Simulation summary

Formula & Symmetry & Case & Theory & Remark & Result \\
\hline
shorted Al0.86B0.14N thin-film capacitor (wurtzite structure, (0001) orientation) with MoN(0001) electrodes terminated by molybdenum & - & 8 cation planes thick, ordered alloy with zigzag chains of the rarer cation, NiAs-type MoN strained to fit the film, single domain & r2SCAN+rVV10 & not checked against measurements & lower principal epitaxial strain of the electrode on the film (tensile positive) -6.4 %; first principal strain ε_1 of the electrode lattice-matched to the film (tension positive) -6.1 % \\
gaseous AlMe2(NSi2H6) & - & name: (disilylamido)dimethylaluminium & G0W0@ωB97X-D3(BJ)//ωB97X-D3(BJ) & not checked against measurements & ionisation energy of occupied level 14, counted from the highest, degenerate levels grouped 25.3 eV \\
vacancy-compensated, anion-doped Pca2₁ ZrO2 with N on 3.12% of anion sites and 1.56% of O sites empty & - & (001) film at -2% biaxial strain, Zr32O61N2 cell, lowest unconstrained path found for polarization reversal in 32 formula units & LDA & not checked against measurements & switching barrier E_b 22.1 meV per formula unit \\
bare RuO2(110) surface & - & reaction ZnEt2 → ZnEt* + Et* (dissociative adsorption), 1.18 nm² cell & rev-vdW-DF2//r2SCAN+rVV10 & not checked against measurements; its electronic state is in doubt; r2SCAN+rVV10's magnetism here may be an artefact & energy of adsorption before reaction, with negative values for bound states -1.36 eV; reaction energy from separated reactants to product -2.13 eV; ΔE_rxn from the separated reactants to the product, at the most favourable site found -2.91 eV \\
hydroxylated β-Ga2O3(010) surface with 5.8 terminal and 5.8 bridging OH groups per nm² & - & O atom (in C5H7O2; bonded to C, and to Ga of the surface; accepting an H bond from O) of reacted acetylacetone (enol) (split into C5H7O2 (on Ga) and H (on O)), coverage 0.73 per nm² & PBEsol ΔSCF on r2SCAN+rVV10 geometries & not checked against measurements; other products may be lower & O 1s core-electron binding energy (CEBE) shift referenced to O attached to C in an isolated Hacac molecule -0.71 eV \\
initially bare β-Si3N4(10-10), then modified (added HF: 0.8 per nm²) & - & recoil ejection of H from the surface, kick along the outward normal to the H atom, which has 1 H-N bond to the surface and lies 1.33 Å below the highest atom, 1.32 nm² cell at 0 K, one trajectory after a recoil of 4.832 eV & r2SCAN molecular dynamics & - & height of the H atom above its initial position at 1.9 fs 0.53 Å; height of the H atom above its initial position at 4.7 fs 1.01 Å; height of the H atom above its initial position at 12.92 fs 1.53 Å; height of the H atom above its initial position at 22.79 fs 2.03 Å \\
4H-SiC & P63mc & La on C's site, 4H polytype, hexagonal (h) C site, charge +2, 1 unpaired electron, La relaxed off the site, no free-carrier scattering, averaged over directions & HSE06 (partly with r2SCAN force constants) + T-matrix and Boltzmann transport & the same calculation in r2SCAN missed its lab check on dopants that give free carriers; the defect's scattering is probably a little low; leaves out scattering by the defect's spin or reorientation; from a small supercell, whose images affect the defect strongly & n_defect for a 10% reduction in κ_L at 300 K 1.1e+18 cm⁻³; n_defect for a 50% reduction in κ_L at 300 K 2.1e+19 cm⁻³ \\
the gas-phase reaction WF6 + Si(OH)(OSiH3)3 → W(OH)F5 + SiF(OSiH3)3 & - & second reactant: a molecular model of a lone silanol; surface modeled: silica & ωB97M-V//ωB97X-D3(BJ) & not checked against measurements; a lower saddle may exist & ΔH‡(298 K) relative to separated reactants on the singlet surface 52.7 kJ/mol \\
HCHO adsorbed on Mo(110) precovered with 1.1 PhMe per nm² & - & 1.75 nm² cell & RPBE//rev-vdW-DF2 & the same calculation in rev-vdW-DF2 missed its lab check on clean surfaces; the clean surface's cell may differ in width & E_ads − E_ads(clean surface), positive if weaker 0.01 eV \\
Ge(100)-(2×1):H (one H on each dimer atom) with 4.7 H per nm² replaced by Br & - & reaction H(surface) + HBr(g) → Br(surface) + H2(g), 1.28 nm² cell & (RPA+rSE)@PBEsol//r2SCAN+rVV10 & r2SCAN+rVV10 missed its lab check on metals & mean ΔE_rxn from zero up to this coverage -0.90 eV \\
Hf0.5Zr0.5O2 (polar orthorhombic, Pca2_1) with Sr on 3.12% of cation sites and O-site vacancies of which 1.56% of O sites are compensating and 1.56% uncompensated & - & stress-free, one quasi-random Zr16Hf15SrO62 cell, uniform polarization reversal through the tetragonal structure & HSE06 on r2SCAN+rVV10 geometries & not checked against measurements & switching barrier E_b 51.1 meV per formula unit \\
β-phase Ga2O3 (C2/m) doped on Ga sites to Bi/(Bi + Ga) = 1.67 at.% (6.3×10²⁰ Bi atoms/cm³) & - & periodic array of neutral dopants, site beside 6 O, at the undoped r2SCAN lattice, no spin-orbit coupling & LAK on r2SCAN geometries & not checked against measurements & ratio of doped to pristine conduction band velocity where E_F would lie with one electron per dopant, corrected for the array's zone folding 0.97; spectral weight of the unfolded conduction band at the hypothetical E_F for n = N_dopant 92 %; bismuth admixture in the conduction band at the level reached if each dopant gave one electron 0.9 %; conduction-band character from the original atom on the dopant site before substitution, at the one-electron-per-dopant Fermi level 0.9 % \\
clean gold (111) surface & - & ordered monolayer of the amine C6H7N (R-NH2 → RNH2*, R = phenyl), 3.43 molecules per nm², 1 per cell & BEEF-vdW on rev-vdW-DF2 geometries & not checked against measurements; without the herringbone reconstruction & SAM formation energy per molecule vs the unfunctionalized surface and gas-phase precursor (negative if exothermic) -0.38 eV; work function Φ of the uncoated substrate 5.37 eV \\
HfO2 & Pca21 & Si on Hf's site next to Si on Hf's site, charge +1, spin 1/2, about C1 symmetry, nucleus: O with 1 Si at 1.76 Å and 2 Hf at 2.17 to 2.29 Å, 2.23 Å from the atom with the most spin & DD-PBE0 on HSE06 geometries & a lower, rearranged state exists; the electron may be partly the host's own & ¹⁷O Fermi contact term -40.5 MHz; ¹⁷O anisotropic HFCC A_aniso (A∥ = A_iso + 2A_aniso) -38.8 MHz; oxygen-17 quadrupole coupling constant (QCC) -2.97 MHz; local spin population from Voronoi analysis 0.226 electrons \\
reaction AlH(N(CH3)2)2* → Al(N(CH3)2)2* + H* on Al/Cu-terminated θ-CuAl2(101) & - & - & rev-vdW-DF2 & - & Al–H distance in the transition state, breaking bond 1.89 Å; TS imaginary mode frequency with a frozen slab (absolute value) 159 cm-1; net Bader charge of the adsorbate at the transition state -0.27 e; zero-point energy contribution to the forward activation barrier -0.08 eV \\
Al vacancy near the interface of SiO2 on the polar faces of Al0.25Ga0.75N & - & 5.9 Å into the Al0.25Ga0.75N from interface 1, the metal face, (0001), of Al0.25Ga0.75N against SiO2, at a site bonded to 4 N & TASK & one site in one model; the defect moves or rebonds away from this site; not converged with the cell's size; an unsure charge correction; a broken-symmetry spin state; the same calculation in HSE06 missed its lab check & effective electron correlation energy, U_eff, of the defect in charge state +2 -0.56 eV \\